Simulation summary

We ran PBEsol+D3 on MgZn2O3 (Cm, #8) (Cm site ordering, fraction of unlike pairs = 44%) and found that its energy relative to the Cm order with 39% unlike pairs is -0.860 meV/atom.
We ran DFT-r2SCAN on ordered In0.5Ga0.5Sb (Cm, #8) (remark: doubtful: it includes the strain energy of another functional's geometry) and found that its energy relative to the Cm order with 39% unlike pairs is 8.766 meV/atom.
When CdHgTe2 (Cm) is calculated with PBE+rVV10L (remark: doubtful: it includes the strain energy of another functional's geometry), the energy relative to the Cm order with 39% unlike pairs is 0.125 meV/atom.
When Ga2AlP3 (Cm) (Cm order with 44% unlike pairs) is calculated with GFN1-xTB (tight binding), the energy relative to the Cm order with 39% unlike pairs is -3.735 meV/atom.